formula & theory & shortest bond from adsorbate Al to surface Mo [Å] & shortest bond from adsorbate I to surface Mo [Å] & Al-I bond length within the adsorbate [Å] \\
\hline
AlI adsorbed on Mo(110) & rev-vdW-DF2 & 2.56 & 2.84 & 3.04 \\